In2TeSe [Cm] by rev-vdW-DF2 (remark: doubtful: it includes the strain energy of another functional's geometry) → energy of mixing from InSe and InTe in the R3m structure 7.572 meV/atom